PBEsol ΔSCF on r²SCAN geometries run on low quartz (silicon dioxide), F–vacancy defect pair (F_O–Va_O), charge -1, atom: F with 1 Si at 1.72 Å, part of the defect (remark: such values missed their lab check, which had only other elements) finished: F 1s BE shift referenced to the fluorine-on-oxygen defect with charge +1 = -6.94 eV
r²SCAN ΔSCF run on monoclinic hafnia (P21/c), F–Mg defect pair (F_O–Mg_Hf), charge -1, on the O site with 3 Hf at 2.04 to 2.14 Å, atom: F with 2 Hf at 2.13 to 2.23 Å, 1 Mg at 2.19 Å and 4 O at 2.54 to 2.77 Å, part of the defect (remark: such values missed their lab check, which had only other elements) finished: F 1s BE shift referenced to the fluorine-on-oxygen defect with charge +1 = -1.01 eV, F 1s initial-state CLS vs. F_O (q = +1) = -1.05 eV, final-state contribution to the F 1s core-level shift relative to F on the O site in charge state +1 = 0.04 eV
HSE06 ΔSCF on r²SCAN+rVV10 geometries run on amorphous Al2O3 bearing 7.2 OH groups per square nanometer, F atom (bonded to Al of the surface) of intact adsorbed SF4, 0.90 nm⁻² coverage (remark: not checked against measurements; one small patch, and a learned potential made the glass; the surface is metastable, as it has a lower form; partly dissociated, with a bond stretched by over 18%; at best metastable, as a reacted form is lower) finished: shift in fluorine 1s binding energy from that of fluorine bonded to sulfur at a distance of 1.66 Å in SF4 vapour = -2.15 eV